At the PBEsol level, SrCa2V2O8 in C2/m (remark: doubtful: two programs disagree under PBEsol) shows a hole conductivity effective mass (directional harmonic mean) of 2.426 mₑ.
At the r²SCAN level, YLuSc2InN5 in C2 shows a hole conductivity effective mass (directional harmonic mean) of 0.469 mₑ and a ΔE_mix vs. C2 Y₂Sc₂InN₅ and C2 Lu₂Sc₂InN₅ of -0.746 meV per atom.